DFT results

When a Pt atom (bonded to 1 O at 2.03 Å and 9 Pt at 2.70 to 3.00 Å; in the electrode's outer plane) in a stack of Pt(111)/a-HfO<sub>2</sub>/Pt(111) is calculated with PBEsol ΔSCF on r2SCAN geometries (remark: atoms' shifts narrowly missed their lab check; one small model of the interface; the stack has a lower, rebuilt form), the core-level Pt 4f binding-energy shift (relative to the mean line inside the electrode) is 0.32 eV, the initial-state part of the Pt 4f shift (relative to the mean line inside the electrode) is 0.18 eV and the final-state (screening) part of the Pt 4f shift (relative to the mean line inside the electrode) is 0.14 eV.